Compound & Symmetry & Case & Functional & Remark & Result & experimental value \\
\hline
tetragonal BaIr$_{2}$P$_{2}$ & I4/mmm & neutral missing P atom, supercell size: 25 atoms & DFT-PBEsol & - & mean outward shift of the defect site's first shell of neighbours -0.009 Å; largest shift of a host atom 0.083 Å & - \\
Al3AsSb2 & P3m1 & (11-20) surface, 10.6 Å film & DFT-HSE06 & - & electron affinity 4.3 eV & - \\
wurtzite indium arsenide & P6$_{3}$mc & (10$\bar{1}$0) facet, t$_{film}$ = 11.2 Å & DFT-PBEsol & - & surface energy 0.5 J/m² & InAs (F-43m): surface energy = 0.43 J/m² (single crystal, (110) face, indentation) \\
Ti2CGe MAX phase & P63/mmc & Sc substituting for Ti, 1 in 16 & DFT-PBEsol & doubtful: it includes the strain energy of another functional's geometry & substitution energy 0.4 eV & - \\
monoclinic lithium niobate & C2/m & - & DFT-r2SCAN & doubtful: it includes the strain energy of another functional's geometry & formation energy -2.8 eV per atom & LiNbO3 (R3c): formation enthalpy = -1338 kJ/mol \\
triclinic In$_{2}$AlGa$_{2}$As$_{5}$ & P1 & - & HSE06@PBE & - & calculated band gap 1.1 eV & - \\
MnP-type iridium monosilicide & Pnma & (001) facet, t$_{film}$ = 12.5 Å & PET-MAD-S 1.6 (machine-learned potential) & - & surface energy 2.2 J/m² & - \\
orthorhombic ordered Hf$_{0.5}$Ti$_{1.5}$N & Amm2 & (010) facet, t$_{film}$ = 3.5 Å & DFT-PBEsol & - & density of states within about 0.2 eV of the Fermi level 0.809 states/eV per atom & - \\